We ran rev-vdW-DF2//r²SCAN+rVV10 on bis(ethylcyclopentadienyl)ruthenium adsorbed on a full inhibitor layer of pivalic acid (bound by tBuCOOH → C5H9O2* + ½ H2; 3.8 per nm²), less one molecule per cell, on clean Ru(0001) (1.57 nm² cell) (remark: not checked against measurements; the inhibitors move aside, over an unknown barrier) and found that its molecular adsorption energy (negative if bound) is -0.51 eV.

When an O atom (bonded to 3 Ga; 3.24 Å from the defect) at interstitial H (charge -1; as a hydroxyl; nearest metals Ga at 2.6 Å, Ga at 2.6 Å, Ga at 2.8 Å, Ga at 2.8 Å and Ga at 2.9 Å) in amorphous Ga₂O₃ (a-Ga₂O₃) is calculated with LAK on r²SCAN geometries (remark: such values missed their lab check; a learned potential made the glass; metals trap two of the electrons, and in HSE06 such forms are almost never as stable as charge +1), the ¹⁷O quadrupole coupling C_Q (eQV_zz/h) is 5.22 MHz.

We ran DFT-r2SCAN on SnS-structured monolayer SnSe (at +2% biaxial strain, relaxed from a polar start) (remark: not checked against measurements) and found that its E_v vs. top-surface vacuum level is -4.947 eV and its conduction band edge with respect to the vacuum level above the slab is -3.228 eV.

When a substrate-free ultrathin film of anatase-type TiO₂ (parent space group I41/amd, (110) orientation, 10 cation layers) (bare) is calculated with one-shot HSE06 on r²SCAN+rVV10 orbitals and geometries (remark: not checked against measurements), the specific surface energy (mean of both faces) is 1.21 J/m2.